| formula | case | theory | remark | result |
|---|---|---|---|---|
| gaseous CHClBr | name: bromochloromethyl radical | CCSD(T)//ωB97X-D3(BJ) | - | adiabatic ionization energy 8.17 eV |
| gaseous WFCl2 | name: dichlorofluorotungsten | B2GP-PLYP-D3(BJ)//ωB97X-D3(BJ) | not checked against measurements; a ground state's spin is unsure | adiabatic ionization energy 8.21 eV; adiabatic electron affinity EA_ad 1.42 eV; anion vertical detachment energy 2.38 eV |
| gaseous SiH(OH)3 | name: trihydroxysilane | ωB97M-V//ωB97X-D3(BJ) | not checked against measurements | adiabatic ionization energy 10.63 eV |
| gaseous SiH2Br | name: bromosilyl radical | r2SCAN-D4//ωB97X-D3(BJ) | - | adiabatic ionization energy 7.95 eV |
| gaseous IrCl(OH) | name: chloro(hydroxo)iridium | r2SCAN-D4//ωB97X-D3(BJ) | not checked against measurements; a ground state's spin is unsure | adiabatic ionization energy 9.18 eV |
| gaseous BClBr | name: bromochloroboron | B2GP-PLYP-D3(BJ)//ωB97X-D3(BJ) | - | adiabatic ionization energy 7.18 eV |
| gaseous Al(nPr)Cl | name: chloro(propyl)aluminium | r2SCAN-D4//ωB97X-D3(BJ) | - | adiabatic ionization energy 6.63 eV |
| gaseous GaMe2(NiPr2) | name: (diisopropylamido)dimethylgallium | r2SCAN-D4//ωB97X-D3(BJ) | not checked against measurements | adiabatic ionization energy 6.76 eV |
| gaseous GeCl2(OSiMe3) | name: dichloro(trimethylsiloxo)germanium | ωB97M-V//ωB97X-D3(BJ) | not checked against measurements | adiabatic ionization energy 7.75 eV |
| gaseous MoF4(OH) | name: tetrafluoro(hydroxo)molybdenum | PBE0-D3(BJ)//ωB97X-D3(BJ) | not checked against measurements; a structure keeps a stray imaginary mode | adiabatic ionization energy 9.51 eV |
| gaseous TaCl3(OPh) | name: trichloro(phenoxo)tantalum | ωB97M-V//ωB97X-D3(BJ) | not checked against measurements | adiabatic ionization energy 6.51 eV |
| gaseous BFCl2 | name: dichlorofluoroborane | r2SCAN-D4//ωB97X-D3(BJ) | - | adiabatic ionization energy 11.44 eV |
| gaseous AsHF2 | name: difluoroarsine | PBE0-D3(BJ)//ωB97X-D3(BJ) | not checked against measurements | adiabatic ionization energy 10.82 eV; adiabatic electron affinity EA_ad 0.86 eV; anion vertical detachment energy 2.99 eV |
| gaseous LaCl2(SMe2) | name: dichloro(dimethyl sulfide)lanthanum | ωB97M-V//ωB97X-D3(BJ) | not checked against measurements | adiabatic ionization energy 4.98 eV |
| gaseous CF3CHFCF2 | - | ωB97M-V//ωB97X-D3(BJ) | not checked against measurements | adiabatic ionization energy 8.61 eV |
| gaseous Ti(NEt2) | name: (diethylamido)titanium | ωB97M-V//ωB97X-D3(BJ) | not checked against measurements; a ground state's spin is unsure | adiabatic IE with rearrangement upon ionization 5.46 eV; vertical electron affinity (VEA) 0.56 eV; adiabatic electron affinity EA_ad 0.74 eV |
| gaseous CrO(NH2)2 | name: diamidooxochromium | ωB97M-V//ωB97X-D3(BJ) | not checked against measurements | adiabatic ionization energy 8.20 eV |
| gaseous SiBrI2 | name: bromodiiodosilyl radical | r2SCAN-D4//ωB97X-D3(BJ) | - | adiabatic ionization energy 7.43 eV |
| gaseous CH3CH2CH2CH2CH2CH2CH2 | - | ωB97M-V//ωB97X-D3(BJ) | not checked against measurements | adiabatic IE with rearrangement upon ionization 6.73 eV |
| gaseous PtH | name: platinum monohydride | CCSD(T)//ωB97X-D3(BJ) | not checked against measurements; includes a large, rough spin-orbit shift; the ion may have a lower form | adiabatic ionization energy 9.39 eV |
| gaseous BF3(NCMe) | name: (acetonitrile)trifluoroboron | r2SCAN-D4//ωB97X-D3(BJ) | not checked against measurements | AIE (cation is a loosely bound fragment complex) 11.64 eV; adiabatic electron affinity EA_ad 0.85 eV; anion vertical detachment energy 2.56 eV |
| gaseous RhOCl2 | name: dichlorooxorhodium | B2GP-PLYP-D3(BJ)//ωB97X-D3(BJ) | not checked against measurements; a ground state's spin is unsure | adiabatic ionization energy 10.49 eV |
| gaseous Ge(NCO)3 | name: tris(isocyanato)germanium | ωB97M-V//ωB97X-D3(BJ) | not checked against measurements | adiabatic ionization energy 8.05 eV |
| gaseous CoCp(N2) | name: (cyclopentadienyl)(dinitrogen)cobalt | PBE0-D3(BJ)//ωB97X-D3(BJ) | not checked against measurements | adiabatic ionization energy 6.87 eV; adiabatic electron affinity EA_ad 0.47 eV |
| gaseous GaH2(py) | name: dihydrido(pyridine)gallium | ωB97M-V//ωB97X-D3(BJ) | not checked against measurements | adiabatic ionization energy 5.07 eV |
| gaseous Ru(CO)(NH3) | name: ammine(carbonyl)ruthenium | r2SCAN-D4//ωB97X-D3(BJ) | not checked against measurements; a ground state's spin is unsure | adiabatic ionization energy 6.78 eV |
| gaseous CoI(CO) | name: carbonyliodocobalt | PBE0-D3(BJ)//ωB97X-D3(BJ) | not checked against measurements; a ground state's spin is unsure | adiabatic ionization energy 8.45 eV |
| gaseous ZnCl2 | name: zinc dichloride | r2SCAN-D4//ωB97X-D3(BJ) | not checked against measurements | adiabatic ionization energy 11.25 eV; vertical electron affinity (VEA) 0.32 eV; adiabatic electron affinity EA_ad 1.20 eV; anion vertical detachment energy 2.48 eV |
| gaseous Nb(vinyl)Cl3 | name: trichloro(vinyl)niobium | ωB97M-V//ωB97X-D3(BJ) | not checked against measurements | adiabatic IE with rearrangement upon ionization 7.39 eV |
| gaseous CH3CHNC(N(CH3)2)NHCH(CH3)2 | - | ωB97M-V//ωB97X-D3(BJ) | not checked against measurements | adiabatic ionization energy 4.59 eV |
| gaseous PtF6 | name: platinum hexafluoride | B2GP-PLYP-D3(BJ)//ωB97X-D3(BJ) | not checked against measurements | adiabatic ionization energy 13.23 eV; vertical electron affinity (VEA) 6.48 eV; adiabatic electron affinity EA_ad 6.70 eV; anion vertical detachment energy 6.82 eV |
| gaseous TiCl2(NC4H8) | name: dichloro(pyrrolidino)titanium | ωB97M-V//ωB97X-D3(BJ) | not checked against measurements | adiabatic ionization energy 7.59 eV |